Calculated properties

crystal & case & theory & remark & result \\
\hline
reaction Ru(cymene)(tmm)* → Ru(CH2C(CH)CH2)(cymene)* + H* on Ru(0001) precovered with 7.5 NH per nm² & 1.59 nm² cell, cymene: p-cymene, tmm: trimethylenemethane & RPBE//rev-vdW-DF2 & the layer has a lower arrangement that the search missed; any barrier to entering the layer is left out & apparent activation energy relative to the gas-phase reactant 2.03 eV \\
reaction Sc(acac)3* → Sc(CH3C(O)CHC(CH2)O)(acac)2* + H* on Al/Sc-terminated Al3Sc(111) precovered with 4.9 CH3 per nm² & 2.03 nm² cell, acac: acetylacetonate & rev-vdW-DF2 & this method missed its lab check on clean surfaces' barriers; any barrier to entering the layer is left out & apparent activation energy relative to the gas-phase reactant -0.33 eV \\
SiH3N(CH3)2* → N(CH3)2* + SiH3* step on Si-terminated tetragonal-phase WSi2(112) at an F pre-coverage of 14.5 nm⁻² & 1.24 nm² cell & optB88-vdW//rev-vdW-DF2 & the same calculation in rev-vdW-DF2 missed its lab check on clean surfaces' barriers; the layer has a lower arrangement that the search missed; the barrier may be too high, as the path starts above the reactants' lowest state; the surface itself rearranges; the layer rearranges into a higher form than its reference, and a lower one may exist; may include a further rebuilding of the surface & apparent activation energy relative to the gas-phase reactant 1.79 eV; change in transition-state energy from the clean surface, with both energies relative to the gas 2.48 eV \\
reaction TiI4* → TiI3* + I* on Al-terminated γ-TiAl(110) precovered with 17.5 Al per nm² & 1.37 nm² cell & r2SCAN+rVV10//rev-vdW-DF2 & the same calculation in rev-vdW-DF2 missed its lab check on clean surfaces' barriers; the energy of spin polarization is rev-vdW-DF2's; the slab's lower magnetic state isn't used; DFT didn't follow the whole path & apparent activation energy relative to the gas-phase reactant -2.22 eV \\
reaction Hf(CH3O)(MeCp)2(CH3)* → Hf(CH3O)(MeCp)(CH3)* + (MeCp)* on Hf/N-terminated HfN(100) & - & RPBE//rev-vdW-DF2 & only an estimate, as no saddle converged & apparent activation energy relative to the gas-phase reactant 0.54 eV \\
reaction HCOOH* → HCO* + OH* on Ir(111) precovered with 1.9 (Cp) per nm² & 1.61 nm² cell & r2SCAN+rVV10//rev-vdW-DF2 & the same calculation in rev-vdW-DF2 missed its lab check on clean surfaces' barriers; the layer has a lower arrangement that the search missed; any barrier to entering the layer is left out & apparent activation energy relative to the gas-phase reactant -0.59 eV \\
elementary step C2H6* → 2CH3* on the Pt(111) surface & - & RPBE//rev-vdW-DF2 & - & apparent activation energy relative to the gas-phase reactant 2.86 eV \\
CH3OH* dissociation to CH3O* + H* on CO/Mo(321) with 9.0 CO species/nm² & 1.11 nm² cell & rev-vdW-DF2 & this method missed its lab check on clean surfaces' barriers; the layer has a lower arrangement that the search missed; the layer rearranges into a higher form than its reference, and a lower one may exist; the search may have missed a lower arrangement of the layer; any barrier to entering the layer is left out & apparent activation energy relative to the gas-phase reactant -0.44 eV \\
Si3H8* → SiH3SiH2* + SiH3* step on Si-terminated tetragonal-phase MoSi2(112) at an I pre-coverage of 5.6 nm⁻² & 1.24 nm² cell & RPBE//rev-vdW-DF2 & the barrier may be far too high, as the path may not begin at the reactant's lowest pose; the surface itself rearranges; the layer rearranges into a higher form than its reference, and a lower one may exist; the search may have missed a lower arrangement of the layer; only an estimate, as no saddle converged & apparent activation energy relative to the gas-phase reactant 4.31 eV; change in transition-state energy from the clean surface, with both energies relative to the gas 3.27 eV \\
reaction Si2Cl6* → 2 SiCl3* on Si-terminated PtSi(011) (axes b < a < c) precovered with 5.7 Cl per nm² & 1.58 nm² cell & r2SCAN+rVV10//rev-vdW-DF2 & the same calculation in rev-vdW-DF2 missed its lab check on clean surfaces' barriers; the layer rearranges into a higher form than its reference, and a lower one may exist; a lower path, on which other bonds change too, may exist & apparent activation energy relative to the gas-phase reactant 3.62 eV \\
AlH(CH3)2* → AlH(CH3)* + CH3* on I-precovered, Al-terminated Al3Ta(110) (5.7 I/nm²) & 1.4 nm² cell & rev-vdW-DF2 & this method missed its lab check on clean surfaces' barriers; the layer rearranges into a higher form than its reference, and a lower one may exist; any barrier to entering the layer is left out; only an estimate, as no saddle converged; further bonds break past the saddle & apparent activation energy relative to the gas-phase reactant -1.16 eV \\
the reaction Ni(CH2CHCH2)(Cp)* → Ni(CH2CHCH)(Cp)* + H* on Ni/Si-terminated NiSi(111) precovered with 7.8 Ni per nm² & 1.16 nm² cell & rev-vdW-DF2 & this method missed its lab check on clean surfaces' barriers; the barrier may be far too high, as the path may not begin at the reactant's lowest pose & apparent activation energy relative to the gas-phase reactant -2.73 eV \\